Compound; System; Method; Remark; Result
one H2O molecule on free-standing monolayer h-BN with a triangular 16-atom hole (ten B and six N) whose 12 rim atoms are replaced by O; the relaxed defect's two sides differ, and one is called the upper; HSE06-D3(BJ) on r²SCAN+rVV10 geometries; "r2SCAN+rVV10 missed its lab check on the few such cases measured; partly strain, at r2SCAN+rVV10's lattice constant; only a gas that has settled in a well meets a barrier"; saddle-point energy for passage through the sheet, referenced to the gas phase -0.264 eV
one HF molecule on free-standing graphene with a trivacancy; -; HSE06-D3(BJ) on r²SCAN+rVV10 geometries; "r2SCAN+rVV10 missed its lab check on the few such cases measured; bonds of the sheet break open; one such state, which may not be the lowest"; ΔE_diss for dissociative adsorption, negative if exothermic from the free gas -2.23 eV